DFT results

1. tetragonal Zn2SnSiAs4 (I-42m): r²SCAN calculated E_g (direct) 0.400 eV
2. tetragonal RhNiCu4 (P4/mmm), (110) facet, 3.6 Å thin film: PBEsol magnetic moment 0.14 Bohr magnetons per atom
3. tetragonal SrRuO3 (I4/mcm), Si_Ru defect, sublattice concentration 1/8: PBEsol N(E) within ~0.4 eV of E_F 0.512 states/eV per atom, spin polarization near the Fermi level -11.34 %, total spin magnetic moment of the cell 10.28 μ_B, largest single-site spin moment (m_max) 1.072 μ_B
4. tetragonal MgSc2Ni (P4/mmm), Sc_Ni (q = 0) defect, supercell of 32 atoms: r²SCAN N(E) within ~0.4 eV of E_F 0.778 states/eV per atom
5. orthorhombic IrRh3 (Pmmm): r²SCAN formation energy from the elements -0.01 eV per atom
6. HfTiSi (P-62m), (10-10) surface, 18.0 Å film: PBEsol calculated bandgap energy 0.00 eV
7. ZrSn2S6 (P-31m), N substituting for S, 1 in 18: MACE-MPA-0+D3(BJ) (machine-learned potential) substitution energy 2.22 eV
8. monoclinic Nb2VCN2 (Pm), B_C defect (site 1 of 2), sublattice concentration 1/4: HSE12s N(E) within ~0.4 eV of E_F 0.421 states/eV per atom
9. cubic TiTaFeCo (F-43m), (110) facet, 4.2 Å thin film: PBEsol+SOC (remark: doubtful: it includes the strain energy of another functional's geometry) γ_surf 2.24 J/m²
10. orthorhombic Ga3AlP2As2 (Cmm2), P_Ga (q = 0) defect (site 2 of 2), 32-atom cell, chemical potentials of the pure elements: PBEsol formation energy E_f 2.47 eV
11. orthorhombic ZrRhAs (Pnma): PBEsol arithmetic mean of the Voigt and Reuss shear moduli 94.57 GPa, Hill-averaged Young's modulus 244.3 GPa, ν_VRH 0.292
12. tetragonal YCo2Ge2 (P4/nmm), (100) facet, 8.0 Å thin film: PBEsol N(E) within ~0.2 eV of E_F 0.725 states/eV per atom
13. rhombohedral Ga2Al2N3P (R3m), N_P (q = 0) defect, supercell of 32 atoms: LDA N(E) within ~0.4 eV of E_F 0.060 states/eV per atom
14. hexagonal Pd3Ni7 (P-6m2), Ag_Ni defect (site 2 of 4), dopant: Ag, 14.3%: PBEsol N(E) within ~0.4 eV of E_F 1.525 states/eV per atom, spin polarization near the Fermi level -56.13 %, total spin magnetic moment of the cell 4.573 μ_B, largest single-site spin moment (m_max) 0.803 μ_B
15. monoclinic Mg6Sn5Bi (C2/m), Ge_Sn defect (site 3 of 3), sublattice concentration 1/10: HSE06 substitution energy 0.24 eV
16. CaAuAs (P-6m2): HSE06 (remark: doubtful: it includes the strain energy of another functional's geometry) formation energy from the elements -0.90 eV per atom
17. monoclinic ordered CdS0.75Se0.25 (C2/m): PBEsol volume 20.3 A^3/atom
18. monoclinic Pt5Ni3Si8 (Pm), V_Si (q = 0) defect (site 7 of 8), 32-atom cell, chemical potentials of the pure elements: vdW-DF3-opt2 (remark: doubtful: it includes the strain energy of another functional's geometry) formation energy E_f 1.31 eV
19. monoclinic TlNbOF4 (C2): HSE06 (remark: doubtful) direction-averaged hole mass m_h (harmonic mean) 1.504 m_0
20. trigonal TaMoAs2 (P-3m1), (10-10) facet, 5.7 Å thin film: MACE-MPA-0 (machine-learned potential) γ_surf 1.11 J/m²
21. monoclinic Ag2Te2S (C2/m): r²SCAN formation energy from the elements -0.02 eV per atom
22. orthorhombic Cs3RbIr2Cl2Br10 (Pmm2): PBEsol magnetic moment 0.11 Bohr magnetons per atom
23. kagome KV3Sb5: HSE06 N(E) within ~0.4 eV of E_F 0.458 states/eV per atom
24. CaPdNiAl5 (Imm2): SevenNet-0 (machine-learned potential) bulk modulus K 84 GPa
25. monoclinic GaI2 (C2/m), Ga_I (q = 0) defect (2-fold site), supercell of 24 atoms: HISS calculated widest band gap in the vicinity of the Fermi level 1.339 eV, calculated E_gap (HOMO-LUMO) 1.339 eV
26. ZrSnS3Se (Cm), sheet, 1 layer: r2SCAN+D3(BJ) calculated E_g (direct) 1.163 eV
27. tetragonal ordered In0.5Al0.5Sb (P-4m2), (100) facet, 20.2 Å thin film: r²SCAN calculated bandgap energy 0.90 eV
28. Mo3CrC4 (Imm2): MACE-MPA-0 (machine-learned potential) bulk modulus K 339 GPa
29. D019 WCo3 (P63/mmc), Ti substituting for W, 1 in 6: r²SCAN N(E) within ~0.4 eV of E_F 0.580 states/eV per atom, spin polarization near the Fermi level -10.25 %, total spin magnetic moment of the cell 8.167 μ_B, largest single-site spin moment (m_max) 0.698 μ_B
30. Y6ScGaN8 (R-3m), S substituting for N (site 2 of 4), 1 in 24: r2SCAN+rVV10 substitution energy 0.18 eV
31. orthorhombic ordered NbW0.5Mo1.5 (Cmmm), V_W (q = 0) defect, supercell of 36 atoms: PBEsol N(E) within ~0.4 eV of E_F 0.662 states/eV per atom
32. Ti6CSb2 (Fm-3m), (111) surface, 14.3 Å film: HSE06 N(E) within ~0.2 eV of E_F 0.561 states/eV per atom